Compound; System; Method; Remark; Uncorrected E_form per vacancy with μ set by O2 at 0 K [eV]
short-circuited TiN(111)/Hf0.5Zr0.5O2(001)/TiN(111) capacitor with a polar Pca2_1 film and Ti-terminated electrodes; 8 cation planes thick, ordered alloy, rock-salt TiN strained to fit the film, abrupt single-domain model, polarization counted from cubic fluorite, polarized from bottom to top, with one O vacancy in the outermost layer at the top interface, one per 79 Å², neutral cell; PBEsol on r2SCAN+rVV10 geometries; "not checked against measurements; the film became distorted at an interface"; 5.22